Calculations on a neutral Sr vacancy in Sr2CrNbO6 (space group C2/m) (30-atom cell) with r2SCAN meta-GGA (remark: not the ground state) yield a mean outward relaxation of the nearest neighbours around the defect of 0.054 Å and a maximum displacement of a host atom from its unrelaxed position of 0.212 Å.
Calculations on a neutral Ti vacancy in TiFe4In (space group F-43m) (24-atom cell) with r2SCAN meta-GGA (remark: doubtful) yield a mean outward relaxation of the nearest neighbours around the defect of -0.004 Å and a maximum displacement of a host atom from its unrelaxed position of 0.089 Å.
With r2SCAN meta-GGA, we obtain for a neutral Sc-on-Pd antisite (site 3 of 5) in ScVPd14 (space group P4/mmm) (32-atom cell) a mean outward relaxation of the nearest neighbours around the defect of -0.002 Å and a maximum displacement of a host atom from its unrelaxed position of 0.022 Å.
With r2SCAN meta-GGA, we obtain for neutral Bi on the As site (Bi_As) in Ga₄AsBi₃ (space group P4̄3m, #215) (32-atom supercell) a mean outward relaxation of the nearest neighbours around the defect of 0.216 Å and a maximum displacement of a host atom from its unrelaxed position of 0.216 Å.
With r2SCAN meta-GGA, we obtain for a neutral vacancy on the Al sublattice (V_Al) in In₂GaAl₂N₅ (space group I4̄m2, #119) (50-atom supercell) a mean outward relaxation of the nearest neighbours around the defect of 0.353 Å and a maximum displacement of a host atom from its unrelaxed position of 0.371 Å.
With r2SCAN meta-GGA, we obtain for a neutral O vacancy (6-fold site) in Ba3GaO5 (space group I4/mcm) (36-atom cell) a mean outward relaxation of the nearest neighbours around the defect of 0.286 Å and a maximum displacement of a host atom from its unrelaxed position of 0.382 Å.
With r2SCAN meta-GGA, we obtain for a neutral Ge vacancy (site 1 of 6) in Ge6SiC (space group R3m) (32-atom cell) a mean outward relaxation of the nearest neighbours around the defect of -0.600 Å and a maximum displacement of a host atom from its unrelaxed position of 2.165 Å.
With HSE06 hybrid DFT, we obtain for a neutral vacancy on the Al sublattice (V_Al) in NaAlSe₂ (space group C2/m, #12) (32-atom supercell) a mean outward relaxation of the nearest neighbours around the defect of -0.243 Å and a maximum displacement of a host atom from its unrelaxed position of 1.471 Å.
With r2SCAN meta-GGA, we obtain for a neutral vacancy on the Mg sublattice (V_Mg) in MgY₂AlN (space group P4/mmm, #123) (30-atom supercell) a mean outward relaxation of the nearest neighbours around the defect of 0.128 Å and a maximum displacement of a host atom from its unrelaxed position of 0.128 Å.
With r2SCAN meta-GGA, we obtain for neutral Cs on the K site (Cs_K) in CsK₂ScP₂O₈ (space group P3̄m1, #164) (28-atom supercell) a mean outward relaxation of the nearest neighbours around the defect of 0.054 Å and a maximum displacement of a host atom from its unrelaxed position of 0.158 Å.
With r2SCAN meta-GGA, we obtain for a neutral vacancy on the Cu sublattice (V_Cu) in Co₄NiCu (space group R3, #146) (24-atom supercell) a mean outward relaxation of the nearest neighbours around the defect of -0.041 Å and a maximum displacement of a host atom from its unrelaxed position of 0.061 Å.
With r2SCAN meta-GGA, we obtain for a neutral vacancy on the F sublattice (V_F) (site 1 of 3) in cryolite (sodium aluminum fluoride) (40-atom supercell) a mean outward relaxation of the nearest neighbours around the defect of -0.003 Å and a maximum displacement of a host atom from its unrelaxed position of 0.083 Å.